DFT results

wurtzite Si$_{0.5}$Ge$_{0.5}$ [P6$_{3}$mc] was studied in MACE-MPA-0 (machine-learned potential), where its VRH shear modulus G equals 46.44 GPa, its isotropic Young's modulus in the Voigt–Reuss–Hill (VRH) scheme equals 116.0 GPa, its total energy with respect to the P$\bar{6}$m2 structure equals 13.23 meV/atom, its Poisson's ratio from the Hill-averaged bulk and shear moduli equals 0.249, its Vickers hardness H$_{V}$ from an empirical formula equals 7.012 GPa and its polycrystalline longitudinal sound velocity equals 6.032 km/s.